{"formula": "Al2SiS", "sg": "I-42d", "xc": "DFT-LDA", "bulk modulus B0 [GPa]": 72}
{"formula": "Sc2SbSe", "sg": "P-6m2", "xc": "DFT-LDA", "bulk modulus B0 [GPa]": 83}
{"formula": "LaCN2I", "sg": "P21/m", "xc": "DFT (PBEsol)", "bulk modulus B0 [GPa]": 71}
{"formula": "CdAlGaSe3Te", "sg": "P1", "xc": "DFT (PBEsol)", "bulk modulus B0 [GPa]": 34}
{"formula": "CaAlInO4", "sg": "P2_1/m", "xc": "HSE06 hybrid DFT", "bulk modulus B0 [GPa]": 125}
{"formula": "HfNb2TaN4", "sg": "P3m1", "xc": "DFT (PBEsol)", "bulk modulus B0 [GPa]": 329}
{"formula": "AuGaSiSe4", "sg": "I-4", "xc": "PET-OMAD-S (machine-learned potential)", "bulk modulus B0 [GPa]": 39}
{"formula": "ordered Sn0.2Ge0.8", "sg": "Imma", "xc": "GFN1-xTB (tight binding)", "bulk modulus B0 [GPa]": 68}
{"formula": "KSnBrI2", "sg": "P21/m", "xc": "r²SCAN+rVV10", "bulk modulus B0 [GPa]": 16}
{"formula": "ScCu2YO4", "sg": "P-3m1", "xc": "DFT (PBEsol)", "bulk modulus B0 [GPa]": 136}
{"formula": "In2Ga3Al2P7", "sg": "R3m", "xc": "DFT (PBEsol)", "bulk modulus B0 [GPa]": 79}
{"formula": "HfZr3W4N4", "sg": "I4mm", "xc": "MACE-MPA-0 (machine-learned potential)", "bulk modulus B0 [GPa]": 302}